compound & symmetry & method & result \\
\hline
MnPd$_{6}$Au & P4/mmm & DFT (r2SCAN) & absolute value of the spin moment μ$_{S}$ at the Mn site (SOC included) 4.17 μ_B \\
BiCoF$_{5}$ & C2/c & r2SCAN+U & absolute value of the spin moment μ$_{S}$ at the Co site (SOC included) 2.61 μ_B \\
K$_{5}$S$_{5}$U & C2/m & r2SCAN+rVV10 & absolute value of the spin moment μ$_{S}$ at the U site (SOC included) 1.12 μ_B \\
WCrAl & P3m1 & DFT (r2SCAN) & absolute value of the spin moment μ$_{S}$ at the W site (SOC included) 0.57 μ_B; absolute value of the spin moment μ$_{S}$ at the Cr site (SOC included) 2.02 μ_B \\
Ti$_{2}$IrZn & Cmcm & DFT (r2SCAN) & absolute value of the spin moment μ$_{S}$ at the Ti site (SOC included) 0.17 μ_B \\
SrBiMn$_{2}$O$_{6}$ & I4mm & r2SCAN+U & absolute value of the spin moment μ$_{S}$ at the Mn site (SOC included) 3.09 μ_B; total spin moment M$_{spin}$ with spin–orbit coupling (SOC) 6.99 μB per formula unit \\
Ta$_{4}$MoCr & P4/mmm & DFT (r2SCAN) & absolute value of the spin moment μ$_{S}$ at the Cr site (SOC included) 0.74 μ_B \\
Mn$_{2}$PtAu$_{6}$ & C2/m & DFT (r2SCAN) & absolute value of the spin moment μ$_{S}$ at the Mn site (SOC included) 4.24 μ_B \\
Ba$_{4}$MnSb$_{4}$ & P4$_{2}$/nmc & r2SCAN+rVV10 & absolute value of the spin moment μ$_{S}$ at the Mn site (SOC included) 3.88 μ_B; total spin moment M$_{spin}$ with spin–orbit coupling (SOC) 3.18 μB per formula unit \\
Bi3MnSe6 & P21/m & r2SCAN+rVV10 & absolute value of the spin moment μ$_{S}$ at the Mn site (SOC included) 3.90 μ_B; total spin moment M$_{spin}$ with spin–orbit coupling (SOC) 3.97 μB per formula unit \\
Na$_{3}$S$_{4}$U & Cmmm & DFT (r2SCAN) & absolute value of the spin moment μ$_{S}$ at the U site (SOC included) 1.07 μ_B \\
Hf$_{2}$TiPd$_{4}$Sb$_{4}$ & Pm & DFT (r2SCAN) & absolute value of the spin moment μ$_{S}$ at the Ti site (SOC included) 0.28 μ_B \\
Lu6IrO12 & R-3 & DFT (r2SCAN) & absolute value of the spin moment μ$_{S}$ at the Ir site (SOC included) 1.12 μ_B \\
NH$_{4}$AmHP$_{3}$O$_{10}$ & P$\bar{1}$ & r2SCAN+rVV10 & absolute value of the spin moment μ$_{S}$ at the Am site (SOC included) 5.30 μ_B; total spin moment M$_{spin}$ with spin–orbit coupling (SOC) 5.84 μB per formula unit \\
Ni$_{4}$Ir & I4/m & DFT (r2SCAN) & absolute value of the spin moment μ$_{S}$ at the Ni site (SOC included) 0.78 μ_B; absolute value of the spin moment μ$_{S}$ at the Ir site (SOC included) 0.71 μ_B; total spin moment M$_{spin}$ with spin–orbit coupling (SOC) 3.57 μB per formula unit \\
K$_{3}$Ca$_{2}$PuO$_{6}$ & C2/m & DFT (r2SCAN) & absolute value of the spin moment μ$_{S}$ at the Pu site (SOC included) 2.59 μ_B \\
Rb$_{4}$IO$_{6}$ & R$\bar{3}$c & DFT (r2SCAN) & absolute value of the spin moment μ$_{S}$ at the O site (SOC included) 0.15 μ_B; total spin moment M$_{spin}$ with spin–orbit coupling (SOC) 1.00 μB per formula unit \\
CrRuIr$_{6}$ & P4/mmm & DFT (r2SCAN) & absolute value of the spin moment μ$_{S}$ at the Cr site (SOC included) 2.58 μ_B; absolute value of the spin moment μ$_{S}$ at the Ru site (SOC included) 0.26 μ_B \\
KTl$_{2}$NiBr$_{6}$ & P2$_{1}$/c & r2SCAN+U+rVV10 & absolute value of the spin moment μ$_{S}$ at the Ni site (SOC included) 1.63 μ_B \\
FeRuIr2 & P4/mmm & DFT (r2SCAN) & absolute value of the spin moment μ$_{S}$ at the Fe site (SOC included) 3.06 μ_B \\
Cs$_{3}$Nb$_{2}$O$_{8}$Pu & P$\bar{3}$m1 & r2SCAN+U & absolute value of the spin moment μ$_{S}$ at the Pu site (SOC included) 4.26 μ_B \\
FrCmTe$_{4}$ & P4/nbm & r2SCAN+rVV10 & size of the spin moment μ$_{S}$ per curium atom with spin-orbit interaction included 6.74 μ_B \\
YbPdGe & Imm2 & DFT (r2SCAN) & absolute value of the spin moment μ$_{S}$ at the Yb site (SOC included) 0.15 μ_B \\
Sc$_{4}$Co$_{2}$Sn$_{5}$ & P2/m & DFT (r2SCAN) & absolute value of the spin moment μ$_{S}$ at the Co site (SOC included) 1.05 μ_B \\
RhPd$_{5}$Pt$_{6}$ & Immm & DFT (r2SCAN) & absolute value of the spin moment μ$_{S}$ at the Rh site (SOC included) 0.84 μ_B; absolute value of the spin moment μ$_{S}$ at the Pt site (SOC included) 0.20 μ_B; total spin moment M$_{spin}$ with spin–orbit coupling (SOC) 2.87 μB per formula unit \\
NiPtRhO6 & P-31c & r2SCAN+U & absolute value of the spin moment μ$_{S}$ at the Ni site (SOC included) 1.61 μ_B; absolute value of the spin moment μ$_{S}$ at the Pt site (SOC included) 0.22 μ_B; absolute value of the spin moment μ$_{S}$ at the Rh site (SOC included) 0.73 μ_B; absolute value of the spin moment μ$_{S}$ at the O site (SOC included) 0.22 μ_B; total spin moment M$_{spin}$ with spin–orbit coupling (SOC) 0.91 μB per formula unit \\
Sr2CePuN4 & P2/m & DFT (r2SCAN) & absolute value of the spin moment μ$_{S}$ at the Pu site (SOC included) 3.50 μ_B \\
CsEuI3 & P4/mbm & r2SCAN+rVV10 & absolute value of the spin moment μ$_{S}$ at the Eu site (SOC included) 6.90 μ_B \\
F$_{2}$O$_{6}$P$_{2}$U & P$\bar{3}$m1 & r2SCAN+rVV10 & absolute value of the spin moment μ$_{S}$ at the U site (SOC included) 1.57 μ_B \\
L10 CrPt & - & DFT (r2SCAN) & absolute value of the spin moment μ$_{S}$ at the Cr site (SOC included) 3.04 μ_B \\
Hf$_{4}$Mn$_{3}$Cu & Pmmm & DFT (r2SCAN) & absolute value of the spin moment μ$_{S}$ at the Hf site (SOC included) 0.44 μ_B; total spin moment M$_{spin}$ with spin–orbit coupling (SOC) 5.66 μB per formula unit \\
Ba$_{3}$CoSn$_{2}$O$_{9}$ & P$\bar{3}$m1 & r2SCAN+U & absolute value of the spin moment μ$_{S}$ at the Co site (SOC included) 3.20 μ_B \\